{"compound": "cadmium metaborate (CdB2O4)", "space_group": "I-4, No. 82", "system": "(100)-oriented surface", "method": "r2SCAN", "ionization potential [eV]": 7.30}
{"compound": "ZnMg3Sb2N6 (001)", "space_group": "P21, No. 4", "method": "r²SCAN+rVV10", "ionization potential [eV]": 5.38}
{"compound": "copper(II) selenate (CuSeO4)", "space_group": "P-1, No. 2", "system": "(001)-oriented surface", "method": "r2SCAN", "ionization potential [eV]": 7.59}
{"compound": "GaGeS (0001)", "space_group": "R-3m, No. 166", "method": "r²SCAN+rVV10", "ionization potential [eV]": 4.95}
{"compound": "TiGeO4 (01-12)", "space_group": "P3121, No. 152", "method": "r2SCAN", "ionization potential [eV]": 8.13}
{"compound": "ThHfTa2N6", "space_group": "Pmc21", "system": "(010) surface", "method": "r2SCAN", "ionization potential [eV]": 5.22}
{"compound": "NaLiSnTe2", "space_group": "Pnma", "system": "(101) surface", "method": "r²SCAN+rVV10", "ionization potential [eV]": 4.59}
{"compound": "Ta4Ca5O15 (0001)", "space_group": "P-3m1, No. 164", "method": "r2SCAN", "ionization potential [eV]": 5.88}
{"compound": "SnAuLa (100)", "space_group": "F-43m, No. 216", "method": "r2SCAN", "ionization potential [eV]": 3.53}
{"compound": "MnHPO3·H2O (010)", "space_group": "Cc, No. 9", "method": "r²SCAN+U+rVV10", "ionization potential [eV]": 5.71}
{"compound": "Ge2Sb2O9", "space_group": "C2/c", "system": "(110) surface", "method": "r2SCAN", "ionization potential [eV]": 7.54}
{"compound": "Sr3Sn2O7", "space_group": "Cmc21", "system": "(001) surface", "method": "r2SCAN", "ionization potential [eV]": 4.35}
{"compound": "Ta3Ca2KO10 (001)", "space_group": "P21/m, No. 11", "method": "r2SCAN", "ionization potential [eV]": 5.59}
{"compound": "ordered ZnI1.5Br0.5 (010)", "space_group": "Cmc21, No. 36", "method": "r2SCAN", "ionization potential [eV]": 6.31}
{"compound": "OsSiAsP (100)", "space_group": "Pnma, No. 62", "method": "r2SCAN", "ionization potential [eV]": 5.10}
{"compound": "Ba3NF3 (10-1)", "space_group": "P21/m, No. 11", "method": "r2SCAN", "ionization potential [eV]": 2.86}
{"compound": "AgLiKSbS4 (100)", "space_group": "I-4, No. 82", "method": "r²SCAN+rVV10", "ionization potential [eV]": 5.77}
{"compound": "Ta2Ti3Sr2K2Cs2O14F2 (100)", "space_group": "Fmm2, No. 42", "method": "r²SCAN+rVV10", "ionization potential [eV]": 2.25}
{"compound": "LuBa2BO2N2 (111)", "space_group": "C2/m, No. 12", "method": "r2SCAN", "ionization potential [eV]": 2.57}
{"compound": "VBaO3Cl (001)", "space_group": "Pnma, No. 62", "method": "r2SCAN", "ionization potential [eV]": 7.10}
{"compound": "ilmenite-type zinc metatitanate (0001)", "method": "r2SCAN", "ionization potential [eV]": 6.59}
{"compound": "trisodium vanadate (Na3VO4)", "space_group": "Imma, No. 74", "system": "(101)-oriented surface", "method": "r2SCAN", "ionization potential [eV]": 5.45}
{"compound": "tantalum(V) oxide (Ta2O5)", "space_group": "I4/mmm, No. 139", "system": "(110)-oriented surface", "method": "r2SCAN", "ionization potential [eV]": 5.61}
{"compound": "SrKSiTe3 (001)", "space_group": "C2/m, No. 12", "method": "r2SCAN", "ionization potential [eV]": 3.25}
{"compound": "CoSr2Sb2 (100)", "space_group": "I-42d, No. 122", "method": "r²SCAN+rVV10", "ionization potential [eV]": 3.75}
{"compound": "Ga8In9Cu18TlO36 (10-10)", "space_group": "P-3m1, No. 164", "method": "r2SCAN", "ionization potential [eV]": 5.03}
{"compound": "Ca2HfO4", "space_group": "Pbam", "system": "(111) surface", "method": "r2SCAN", "ionization potential [eV]": 4.93}
{"compound": "Bi2SrO4 (100)", "space_group": "C2/m, No. 12", "method": "r2SCAN", "ionization potential [eV]": 4.88}
{"compound": "Mg7PbS8 (110)", "space_group": "F-43m, No. 216", "method": "r2SCAN", "ionization potential [eV]": 5.43}
{"compound": "Ba2AgInTe3", "space_group": "Cmce", "system": "(010) surface", "method": "r²SCAN+rVV10", "ionization potential [eV]": 3.64}
{"compound": "aluminium arsenide (AlAs)", "system": "(110)-oriented surface", "method": "r²SCAN+rVV10", "ionization potential [eV]": 5.64, "lab value": "AlAs (F-43m): ionisation energy 6 eV"}
{"compound": "KNa3Al4Te6", "space_group": "C2/m", "system": "(10-1) surface", "method": "r2SCAN", "ionization potential [eV]": 4.51}